According to PBE+D3(BJ), Ti substituting for Nb in SbNbS4 (P-6m2) (1 in 4) has a substitutional energy of -0.15 eV. At the PBE level, P_Te (site 5 of 5) in Cd₅HgSTe₅ (P3m1) (1 in 15) shows a substitutional energy of 1.49 eV. According to PBEsol, O substituting for C in CrMoCN (P-6m2) (1 in 8) has a substitutional energy of -2.12 eV. At the SevenNet-0 (machine-learned potential) level, F_O (site 2 of 4) in BaSrTi₂O₆ (P4mm) (1 in 24) shows a substitutional energy of -0.70 eV. According to PBE, Bi substituting for As (site 4 of 5) in Ga3Al2As5 (Cm) (1 in 15) has a substitutional energy of 1.15 eV. At the PET-MAD-S 1.6 (machine-learned potential) level, Ga_Si (next to 2 Ge, 1 Ir and 5 Ni) in IrNi₃GeSi₃ (Pm) (1 in 12) shows a substitutional energy of 0.20 eV. According to PBE, Sr_Ba in scheelite-type BaWO₄ (1 in 4) has a substitutional energy of 0.07 eV. According to r²SCAN, Ga_Si (site 2 of 2) in 4H-SiC (1 in 16) has a substitutional energy of 2.62 eV. At the r²SCAN level, In_Cd (next to 3 S and 1 Te) in ordered CdS₀.₅Te₀.₅ (P3m1) (under +3% of biaxial strain in the (0001) plane (on the ordered crystal's own axes), 1 in 18) (remark: doubtful: it includes the strain energy of another functional's geometry) shows a substitutional energy of 0.66 eV. At the MACE-MPA-0 (machine-learned potential) level, In substituting for Si in TiSi (Cmmm) (under +0.8% of biaxial strain in the (010) plane, 1 in 16) shows a substitutional energy of 1.32 eV. According to PBEsol, Si_Ge in YAl₂Ge₂ (P3̄m1) (1 in 12) has a substitutional energy of 0.11 eV. At the PBE level, N_O (6-fold site) in KNbO₃ (P4mm) (1 in 24) shows a substitutional energy of 5.28 eV. According to LDA, Ta_Sn in Pb₂SnTiO₆ (P4mm) (1 in 4) (remark: doubtful: it includes the strain energy of another functional's geometry) has a substitutional energy of -4.21 eV. At the LDA level, S_N (site 1 of 8) in ordered Si₀.₅Ge₂.₅N₄ (Pm) (1 in 16) (remark: doubtful: it includes the strain energy of another functional's geometry) shows a substitutional energy of 3.43 eV. According to SevenNet-0 (machine-learned potential), Ge_Al (4-fold site) in RuCuAl₄ (R3̄m) (1 in 16) has a substitutional energy of 0.28 eV. According to LDA, Se_S in Zr₂CS MAX phase (P6₃/mmc) (1 in 8) (remark: doubtful: it includes the strain energy of another functional's geometry) has a substitutional energy of 0.94 eV. At the PBE level, Pb_In (site 3 of 3) in ordered In₀.₅Ga₀.₅P (P3m1) (1 in 9) shows a substitutional energy of 1.46 eV. According to PBEsol, Ge_P (site 1 of 2) in CaFeP₂O₇ (P1̄) (1 in 8) has a substitutional energy of 2.29 eV. According to LDA, As_Ge (site 3 of 3) in ordered Sn₀.₂₅Ge₀.₃₇₅Si₀.₃₇₅ (P3m1) (1 in 12) (remark: doubtful: it includes the strain energy of another functional's geometry) has a substitutional energy of -0.04 eV. According to r2SCAN+rVV10, Re_Mo in WMoS₂Te₂ (P6̄m2) (under -1.6% of biaxial strain in the (0001) plane (on the ordered crystal's own axes), 1 in 4) has a substitutional energy of 1.69 eV. At the PET-MAD-S 1.6 (machine-learned potential) level, Cd_Ga in ordered In₀.₂₅Ga₀.₇₅Sb (P4̄3m) (1 in 12) shows a substitutional energy of 0.32 eV. According to PBE, Fe_Si (site 1 of 2) in HfSiO₄ (P2₁) (1 in 4) (remark: doubtful: it includes the strain energy of another functional's geometry) has a substitutional energy of 5.57 eV. At the PBEsol level, Mo_Nb in NbNi₃ (Pmmn) (1 in 8) shows a substitutional energy of 0.82 eV. At the PET-OMat-S (machine-learned potential) level, Sb_Te in Sn₂S₂SeTe (P3m1) (under -0.75% of biaxial strain in the (0001) plane (on the ordered crystal's own axes), 1 in 4) (remark: doubtful: it includes the strain energy of another functional's geometry) shows a substitutional energy of -0.05 eV. According to PBE+D3(BJ), Sb_Sn in ZrSnS₂Se₂ (P3m1) (1 in 4) has a substitutional energy of 1.01 eV. According to SevenNet-0 (machine-learned potential), Fe_Cu in AgCuAl₆ (P4/mmm) (1 in 4) has a substitutional energy of -0.73 eV. According to LDA, Zn_Sb (site 1 of 3) in BiSb₃Se₃Te₃ (Cm) (1 in 9) (remark: doubtful: it includes the strain energy of another functional's geometry) has a substitutional energy of 0.28 eV. At the rev-vdW-DF2 level, S_As in ordered AlP₀.₅As₀.₅ (P4̄m2) (1 in 8) shows a substitutional energy of -0.11 eV. At the SevenNet-l3i5 (machine-learned potential) level, Cr_Nb in TaNbC (P3m1) (1 in 9) shows a substitutional energy of 1.52 eV. At the SevenNet-0 (machine-learned potential) level, Mn_Fe in Fe (I4/mmm) (1 in 32) (remark: doubtful) shows a substitutional energy of -0.15 eV. According to PBEsol, Al_Sn in Cd₆SnSb (P4/mmm) (1 in 4) has a substitutional energy of 0.43 eV. At the SevenNet-l3i5 (machine-learned potential) level, Zn_Cu in Cu₂CdSnTe₄ (I4̄2m) (1 in 8) shows a substitutional energy of -0.62 eV.